compound & symmetry & system & observed & theory & remark & result \\
\hline
BiSbSe2Te & R3m, rhombohedral & two-dimensional (2D) nanosheet, 2 layers & - & r²SCAN+D4 & - & valence band maximum below the vacuum level 5.62 eV \\
(110)-oriented InGa2As3 surface & C2221, orthorhombic & 11.0 Å film & - & DFT (PBEsol) & - & surface energy σ 0.81 J/m² \\
Cd4FeOSe4 & I-4 & neutral H interstitial, 30-atom cell, from the pure elements & - & DFT (r2SCAN) & doubtful & E_f 0.62 eV \\
Cu3TeS3F & R3m, rhombohedral & - & - & DFT (PBEsol) & - & cell length a 7.130 Å; lattice constant c 9.824 Å \\
(10-10)-oriented Sr2LaAg6 surface & P6/mmm, hexagonal & 14.2 Å film & - & hybrid DFT (HSE06) & doubtful: it includes the strain energy of another functional's geometry & surface energy σ 0.68 J/m² \\
(010)-oriented TaV5C6 surface & C2/m, monoclinic & 4.4 Å film & - & HSEsol & - & computed E_gap 0.00 eV \\
(11-20)-oriented CdS surface & R3m, rhombohedral & 4.1 Å film & CdS (phase not stated): ionisation energy 7.26 eV (photothreshold) & HSEsol & - & valence band maximum below the vacuum level 6.69 eV \\
MoAl4 & I4/m & (100) surface, 9.8 Å film & - & DFT (PBEsol) & - & surface energy σ 1.96 J/m² \\
WSTe & - & In dopant on a W site (6-fold site) in a sheet, 1 in 12 & - & hybrid DFT (HSE06) & doubtful & valence band maximum below the vacuum level 5.16 eV \\
(001)-oriented RhSn4 surface & I41/acd, tetragonal & 17.4 Å film & - & HISS & - & computed E_gap 0.00 eV \\
(0001)-oriented TiZn3 surface & P63/mmc, hexagonal & 4.3 Å film & - & hybrid DFT (HSE06) & doubtful: it includes the strain energy of another functional's geometry & surface energy σ 1.28 J/m² \\
HgZnSn2Sb4 & I-4, tetragonal & In dopant on a Sn site (site 2 of 2), 1 in 8 & - & hybrid DFT (HSE06) & - & energy of substitution -0.01 eV \\
Fe6ZrGe4 & R-3m, rhombohedral & - & - & DFT (PBEsol) & not the ground state & elastic stiffness coefficient c13 84.83 GPa; elastic stiffness coefficient c33 269.3 GPa; elastic stiffness coefficient c44 52.20 GPa; largest atomic spin magnetic moment 1.758 μB; Poisson's ratio from the Hill-averaged bulk and shear moduli 0.306; speed of sound (longitudinal, polycrystalline) 5.549 km/s \\
(100)-oriented HfIr8 surface & I4/mmm, tetragonal & 8.2 Å film & - & DFT-LDA & - & density of states within about 0.2 eV of the Fermi energy 1.351 states/eV per atom \\
(11-20)-oriented Ru3RhPt2 surface & P3m1, trigonal & 4.1 Å film & - & PBEsol+DMFT & - & computed E_gap 0.00 eV \\
(10-10)-oriented Co5Al surface & P-62m, hexagonal & 3.7 Å film & - & DFT (PBEsol) & - & magnetic moment per atom 1.32 Bohr magnetons per atom \\
AgNO3 & P21212, orthorhombic & Cd dopant on an Ag site, 1 in 8 & - & DFT (r2SCAN) & - & energy of substitution -0.19 eV \\
Zr3N2S & P63/mmc, hexagonal & C dopant on a S site, 1 in 6 & - & hybrid DFT (HSE06) & - & energy of substitution 2.80 eV \\
Ca3Au4 & R-3, rhombohedral & Ga dopant on an Au site (site 1 of 3), 1 in 16 & - & hybrid DFT (HSE06) & - & energy of substitution 0.89 eV \\
CdSn3Se4 & R-3m, rhombohedral & - & - & PET-OMAD-S (machine-learned potential) & - & elastic stiffness coefficient c44 29.28 GPa; Poisson's ratio from the Hill-averaged bulk and shear moduli 0.340; speed of sound (longitudinal, polycrystalline) 3.587 km/s; transverse wave speed c_T in a polycrystalline solid 1.765 km/s; Debye characteristic temperature from elastic data 201.0 K \\
Ta2NbN3 & P63/mmc & Sb substituting for Ta, 1 in 16 & - & mBEEF & doubtful: it includes the strain energy of another functional's geometry & energy of substitution 5.72 eV \\
Ag7AuCuSn2 & Cm, monoclinic & - & - & DFT (r2SCAN) & - & average volume per atom 17.8 Å³/atom \\
Nb4Mo3Cr & P4/mmm, tetragonal & - & - & DFT (PBEsol) & - & density of states within about 0.2 eV of the Fermi energy 0.703 states/eV per atom; Hill shear modulus 77.97 GPa; aggregate Young's modulus Y (VRH) 210.0 GPa; elastic stiffness coefficient c11 397.9 GPa; elastic stiffness coefficient c12 139.1 GPa; elastic stiffness coefficient c13 145.2 GPa \\
HfZrTi3N5 & R3m & - & - & hybrid DFT (HSE06) & - & E_f -1.78 eV/atom \\
MoRu4Al3 & P4/mmm, tetragonal & neutral Al monovacancy (site 2 of 3), 32-atom cell & - & optB88-vdW & - & density of states within about 0.4 eV of the Fermi energy 0.575 states/eV per atom \\
LiAg3Cl4 & I-42m & - & - & SOGGA & - & strong-absorption onset (α = 10 μm⁻¹) 4.135 eV; power reflection coefficient at 589 nm 11.96 %; index of refraction at 589 nm 2.044; imaginary refractive index (589 nm) 0.145; index of refraction at 193 nm 2.429; imaginary refractive index (193 nm) 0.506 \\
Ti13Co2 & P-1 & neutral Ti-on-Co antisite, 30-atom cell & - & DFT (r2SCAN) & - & average outward displacement of the defect's nearest neighbors 0.130 Å; maximum change in position of a host atom 0.341 Å \\
FeAlO4 & I41md & - & - & HSEsol & not the ground state & largest atomic spin magnetic moment 2.526 μB \\
V5Si & Cmmm & (100) surface, 4.1 Å film & - & SevenNet-0 (machine-learned potential) & - & surface energy σ 2.70 J/m² \\
(10-10)-oriented Y3CoAl3Sn2 surface & P-62m, hexagonal & 6.2 Å film & - & DFT (r2SCAN) & - & electron work function 3.72 eV \\
Ca4Zn4AsP3H4 & Cm, monoclinic & - & - & DFT (r2SCAN) & - & hole effective mass m_h* harmonically averaged over directions 0.408 m0; mixing energy relative to CaZnPH and CaZnAsH in the P63mc structure 1.848 meV per atom \\
(10-10)-oriented V3Mo3Sb2 surface & R32, rhombohedral & 10.1 Å film & - & DFT-LDA & - & electron work function 4.49 eV \\